Computed values

Q: What does r2SCAN with HSE06 band edges give for an interstitial palladium atom (Pdᵢ) in beta-silicon nitride (P6₃/m) (remark: a lower state may be missing; such peaks were too low in GaN)?
A: The emission peak if radiative (electron capture at charge +1) is 2.97 eV.

Task: estimate the ωB97M-V//r2SCAN+rVV10 result for the ligand transfer F* + Si(CH3)3(NMe2) → NMe2* + SiF(CH3)3, which hands NMe2 to a top Si atom (originally bonded to 3 O and 1 F) on α-cristobalite SiO2(101) with 4.9 F per nm² (1.63 nm² cell) (remark: r2SCAN+rVV10 missed its lab check on barriers).
Answer: activation barrier (from the adsorbed state) 1.21 eV, transition-state energy (relative to the separated reactants) 0.57 eV, reverse barrier (from the adsorbed products) 1.46 eV and overall barrier (largest rise from any state to a later one, desorption included) 1.21 eV

Task: estimate the DFT (LDA) result for TiO₂:Al,Ta (rutile, 2 Al_Ti + 2 Ta_Ti in 8 f.u.) (lowest arrangement found, stress-free, space group Imma, the ideal rutile cell's axes a ≤ b) (remark: not checked against measurements).
Answer: lattice constant a 4.550 Å, lattice constant b 4.550 Å, lattice constant c 2.931 Å, volume per formula unit 30.34 Å³ and largest deviation of a cell angle from 90° 0.1 degrees

Task: estimate the ωB97M-V/SMD//B3LYP-D4 result for the fourth transition state in the aqueous cleavage of the Si-N bond of Si(OSiH3)2(OH)-NHSiH3 (a cluster model of silicon oxynitride) by water (3 further explicit waters, in pure water, associative path; at this point: Si-N breaks).
Answer: Si-N Wiberg bond order (bond to the leaving group) 0.17, intrinsic atomic orbital charge on the central Si 1.89 e and intrinsic atomic orbital charge on the leaving N -0.97 e

Q: What does DFT-r2SCAN give for an In atom (bonded to 6 O; 3.84 Å from the defect) at an O vacancy holding two H (charge +2; as one H on metal and a hydroxyl; the missing O was bonded to 2 In, 1 Ga and 1 Zn; nearest metals Ga at 1.7 Å, Zn at 2.2 Å, In at 2.3 Å, In at 2.3 Å and In at 3.7 Å) in amorphous InGaZnO4 (cooled at 270 K/ps) (remark: such values missed their lab check, which had only other elements; a learned potential made the glass; the sign means little, as η is near 1)?
A: The quadrupole coupling C_Q of ¹¹⁵In is -155 MHz and the field-gradient asymmetry η is 0.98.

Task: estimate the PBEsol on r2SCAN+rVV10 geometries result for a free-standing (011) film of 8 cation layers cut from polar orthorhombic (Pca21) Hf0.5Zr0.5O2 (polar axis c, Hf and Zr in alternate planes, with 1 × (O²⁻ added on the positive face and O²⁻ taken off on the negative face) per 37 Å² cell) (remark: not checked against measurements; includes the effect of the field from its faces' net charge; it may have no barrier to the lower form; only metastable).
Answer: excess energy per surface area (mean of both faces, relative to the crystal) 1.670 J/m² and energy relative to the bulk monoclinic (P21/c) phase 543.6 meV per cation

Q: What does B3LYP-D4/C-PCM give for the aqueous cleavage of the Ga-P bond of Ga(OH)2(H2O)-PH2 (a cluster model of GaP) by water (6 further explicit waters, in pure water, hydrolysis) (remark: this method missed its lab check; the metal has fewer neighbors than in many solids, so may react far more easily than its film; the metal may hold too few waters; ωB97M-V's barriers on metals are below measured ones)?
A: The Gibbs energy rise at 25 °C (between the two points that set ωB97M-V's barrier) is 56.9 kJ/mol.

Task: estimate the harmonic transition-state theory on rev-vdW-DF2 result for the reaction CH2NH* → CH2* + NH* on Cu(111) (remark: this method missed its lab check on barriers).
Answer: log10 of the forward rate constant in s⁻¹ (200 °C) -3.6, log10 of the forward rate constant in s⁻¹ (300 °C) -1.0, log10 of the forward rate constant in s⁻¹ (400 °C) 0.9, log10 of the backward rate constant in s⁻¹ (300 °C, per site at unit coverages) 6.2 and log10 of the reaction probability per collision from the gas (300 °C) -11.0

Task: estimate the DFT (LDA) result for a coherent periodic TiO₂/GeO₂ multilayer in the anatase structure with (001)-oriented layers (3 and 1 cation planes in turn, stress-free, space group P-4m2, the ideal anatase cell's axes a ≤ b, single domain at 0 K and fixed strain) (remark: the same calculation in r2SCAN+rVV10 missed its lab check).
Answer: permittivity between fields of ±1 MV/cm (normal to the layers) 17.4, polarization induced by 1 MV/cm (normal to the layers) 1.45 μC/cm² and energy density stored at 1 MV/cm (normal to the layers) 0.73 J/cm³

Q: What does ωB97M-V/SMD//B3LYP-D4 give for the second transition state of In-P bond breaking during aqueous etching of InP with HF (modeled by the In(OH)₂(H₂O)-PH₂ cluster) (no further explicit waters, etchant at 1 mol/L, a path on which the metal first binds the new group; at this point: In-F forms and H transfer)?
A: The In-P Wiberg bond order (bond to the leaving group) is 0.60, the intrinsic atomic orbital charge on the central In is 1.52 e, the intrinsic atomic orbital charge on the leaving P is 0.26 e and the In-F Wiberg bond order (forming bond) is 0.10.

Task: estimate the r2SCAN+rVV10 result for O₃/β-Mo₂N(001) (clean surface) (coverage 0.69 × 10¹⁴ cm⁻², molecular state) (remark: the surface is metastable, as it has a lower form; at best metastable, as a reacted form is lower in r2SCAN+rVV10).
Answer: net Bader charge on the adsorbate -1.29 e and work function change on adsorption 0.36 eV

Q: What does ωB97M-V//ωB97X-D3(BJ) give for the unimolecular dissociation pathway AlH(OSiH₃)⁻ → SiH₃O⁻ + AlH in vacuum (remark: not checked against measurements)?
A: The dissociation energy at 0 K is 2.37 eV.

Task: estimate the scalar-relativistic LDA result for an isolated neutral Na–Cl atom pair (lowest potential curve found, separated-atom asymptote set to zero) (remark: not checked against measurements).
Answer: interaction energy (1.5 Å apart) 4.365 eV, interaction energy (1.6 Å apart) 1.319 eV, interaction energy (1.8 Å apart) -2.291 eV and interaction energy (2 Å apart) -3.872 eV

Task: estimate the DFT-r2SCAN result for a hydrogen–hydrogen defect pair (Hᵢ–Hᵢ) in rutile (titanium dioxide) (net charge +2 e) (remark: such values missed their lab check).
Answer: initial-state O 1s binding-energy shift from the perfect crystal (one atom 5.0 Å from the defect's centre) 0.18 eV and initial-state O 1s binding-energy shift from the perfect crystal (one atom 5.8 Å from the defect's centre) 0.18 eV

Task: estimate the ωB97X-D3(BJ) result for the gas-phase addition MoOCl3 + H2 → MoH(OH)Cl3.
Answer: Hirshfeld charge on the Mo in the product 0.69 e

Task: estimate the rev-vdW-DF2 result for the elementary step CH₃CH(CH₃)CH₃* → CH₃C(CH₃)CH₃* + H* at the Hf/N-terminated (100) surface of HfN (remark: the program warned about an electronic state).
Answer: C-H distance in the transition state (breaking bond) 1.62 Å, magnitude of the transition state's imaginary frequency (rigid slab) 1031 cm-1, net Bader charge on the adsorbate in the transition state -0.61 e and zero-point correction to the forward barrier -0.19 eV